Simulation summary

Q: What does r2SCAN give for ZrRh5In2 (I4/mmm)?
A: The resistivity × MFP, worst axis is 46.9 ×10⁻¹⁶ Ω m².

Task: estimate the r2SCAN result for strontium platinum arsenide (Sr<sub>2</sub>Pt<sub>4</sub>As<sub>3</sub>) (I-4m2, No. 119).
Answer: cell volume per atom 21 Å³ per atom

Q: What does r2SCAN+rVV10 give for C<sub>14</sub>H<sub>18</sub>N<sub>6</sub> (P-1, No. 2)?
A: The effective electron mass at 11° to the [1−11] direction is 1.6 mₑ, the effective electron mass at 15° to the [10−1] direction is 6.1 mₑ and the effective electron mass at 22° to the [111] direction is 11 mₑ.

Task: estimate the r2SCAN shifted to the HSE06 gap + SOC result for TlBiGeS3 (P21/m).
Answer: calculated absorption onset energy minus bandgap 0.41 eV, direct absorption onset at α = 10 μm⁻¹ 1.79 eV, direct absorption coefficient at 589 nm 23 per μm and photovoltaic efficiency limit of a 0.5 μm film from direct optical transitions 17.6 %

Task: estimate the r2SCAN+rVV10 shifted to the HSE06 gap result for Cs2KTaTe4 (I-42m).
Answer: RI (long-wavelength limit) 2.29, ε<sub>inf</sub> 5.26, refractive index n (λ = 589 nm) 2.75, Δn (long-wavelength limit) 0.017, optical birefringence at 589 nm 0.179 and direct absorption onset at α = 1 μm⁻¹ 2.09 eV

Task: estimate the r2SCAN result for the La-Sc-Cu-Al compound LaSc<sub>2</sub>Cu<sub>4</sub>Al (R-3m, No. 166).
Answer: reflectance at 450 nm 38 %, reflectance at 550 nm 55 %, reflectance at 633 nm 66 % and reflectance at 650 nm 68 %

Task: estimate the r2SCAN+rVV10 result for C24H34N4NiS4 (P-1).
Answer: EFG tensor eigenvalue V<sub>zz</sub> for Ni -17.0 ×10²¹ V/m², EFG asymmetry parameter η at the Ni site 0.09, Ni quadrupolar coupling constant C<sub>Q</sub> (absolute value) 66.5 MHz and highest-frequency Ni NQR line 33.3 MHz

Q: What does r2SCAN give for Sc3Ir2Si4 (C2/m)?
A: The resistivity × MFP, worst axis is 41.4 ×10⁻¹⁶ Ω m².

Task: estimate the r2SCAN+rVV10 result for IrTe<sub>7</sub>Cl<sub>7</sub> (P-1, No. 2).
Answer: n(Cl 3p) per atom summed over filled states 5.4 and chlorine 3p band centre (filled states only, valence band top at zero) -2.67 eV

Task: estimate the r2SCAN result for strontium gold gallium germanide (SrAu<sub>2</sub>GaGe) (P4/nmm, No. 129).
Answer: interband contribution to ε<sub>2</sub> at 0.5 eV 45, interband contribution to ε<sub>2</sub> at 0.75 eV 35, interband contribution to ε<sub>2</sub> at 1 eV 25, interband contribution to ε<sub>2</sub> at 1.25 eV 19, interband contribution to ε<sub>2</sub> at 1.5 eV 14 and interband contribution to ε<sub>2</sub> at 2 eV 18

Task: estimate the HSE06 result for lithium scandium fluoride (Li<sub>3</sub>ScF<sub>6</sub>) (P-3c1, No. 165).
Answer: calculated electronic band gap 9.3 eV

Task: estimate the r2SCAN result for the Hf-Ti-Cu-Au compound HfTiCuAu (P4mm, No. 99).
Answer: free-carrier plasma energy without interband screening 4.25 eV, minimum Drude plasma frequency over polarization directions 3.49 eV, lowest volume plasmon energy E<sub>p</sub> 12.43 eV, solar absorptance at zero transmittance 45 %, visible transmittance T<sub>vis</sub> at a film thickness of 10 nm 15 % and bandwidth of hyperbolic dispersion 0.00 eV